Computed values

PET-OMAD-S (machine-learned potential) gives Ti₆In₂CN (Fm3̄m) a shear modulus (Hill average) of 65.46 GPa, a Young's modulus (Hill average) of 171.0 GPa, a highest zone-centre vibration of the computed cell of 647.4 cm⁻¹, an energy of mixing from Ti3InN and Ti3InC in the Pm-3m structure of -3.786 meV/atom, a Poisson's ratio (Hill average) of 0.306 and a longitudinal speed of sound in a polycrystal of 6.149 km/s.

SevenNet-l3i5 (machine-learned potential) predicts that Ca₂LaBiO₆ (R3̄) has a shear modulus (Hill average) of 52.01 GPa, a Young's modulus (Hill average) of 132.8 GPa, an elastic constant C11 of 186.4 GPa, an elastic constant C12 of 82.40 GPa, an elastic constant C13 of 55.54 GPa and an elastic constant C33 of 147.2 GPa.

PET-OMAD-S (machine-learned potential) gives CaScCuTe3 (Cmcm) a shear modulus (Hill average) of 16.06 GPa, a Young's modulus (Hill average) of 42.98 GPa, a Poisson's ratio (Hill average) of 0.338, a longitudinal speed of sound in a polycrystal of 3.370 km/s, a transverse speed of sound in a polycrystal of 1.667 km/s and an elastic Debye temperature of 189.4 K.

DFT (PBEsol) predicts that CaCu₂AlS₄ (I4̄2m) has a shear modulus (Hill average) of 24.80 GPa, a Young's modulus (Hill average) of 66.60 GPa, an elastic constant C11 of 145.5 GPa, an elastic constant C12 of 78.54 GPa, an elastic constant C13 of 49.72 GPa and an elastic constant C33 of 64.68 GPa.